Calculated properties

infinite-layer LaNiO2, +2.4% strain applied along the [001] axis | DFT-HSE06 | net spin moment 0.2 Bohr magnetons per atom
Zn3GaFeO6 (space group No. 160) | DFT-PBEsol | net spin moment 0.2 Bohr magnetons per atom